{"formula": "cubic potassium bismuth niobium oxide (K2BiNbO6)", "sg": "Fm-3m, no. 225", "case": "in the K2TaNbO6 lattice", "xc": "PBE", "remark": "doubtful", "computed VBM–CBM gap [eV]": 0.88}
{"formula": "monoclinic sodium lithium yttrium selenide (NaLiY2Se4)", "sg": "Cm, no. 8", "xc": "r2SCAN", "ΔH_f [eV atom⁻¹]": -1.96}
{"formula": "SnMoS4", "case": "sheet", "xc": "LDA", "vacuum work function [eV]": 6.11}
{"formula": "Li2ZrMoO6", "sg": "R3", "xc": "PBEsol", "computed lowest direct band-gap energy E_dir [eV]": 2.581}
{"formula": "tetragonal Li2PbPBi", "sg": "P4mm, no. 99", "xc": "PBEsol", "density of electronic states g(E) within roughly 0.2 eV on either side of the Fermi level [states/eV per atom]": 0.372}
{"formula": "RuNiAl2", "sg": "Fm-3m", "xc": "PBE", "B_0 [GPa]": 182}
{"formula": "monoclinic WSiC2", "sg": "Cm, no. 8", "case": "+1% [100] uniaxial strain, lateral dimensions fixed", "xc": "r2SCAN", "nearest-neighbor distance averaged over all atoms [angstrom]": 1.925, "minimum first-shell coordination distance d_min of C [angstrom]": 1.836, "first-shell C bond distance (max.) [angstrom]": 2.182}
{"formula": "purple plague (AuAl2)", "xc": "PBE", "density of electronic states g(E) within roughly 0.2 eV on either side of the Fermi level [states/eV per atom]": 0.294, "mean magnitude of the group velocity on the Fermi surface [10⁵ m/s]": 11.25}
{"formula": "α-lead(II) oxide", "experiment": "a = 3.97, c = 5 Å (PbO type), density = 9.13 g/cm³ (α)", "xc": "PBE+D3(BJ)", "a-axis length [angstrom]": 4.037, "lattice parameter c [angstrom]": 4.965, "density [g/cm^3]": 9.163, "nearest-neighbor distance averaged over all atoms [angstrom]": 2.342}
{"formula": "hexagonal Ga6N5P", "sg": "P-6m2, no. 187", "xc": "LDA", "computed VBM–CBM gap [eV]": 0.20}
{"formula": "rhombohedral GeSi7", "sg": "R3, no. 146", "xc": "PBE", "density of electronic states g(E) within roughly 0.2 eV on either side of the Fermi level [states/eV per atom]": 0.100}
{"formula": "SnSi2", "sg": "P6/mmm", "xc": "PBEsol", "average volume per atom [Å³/atom]": 19.5}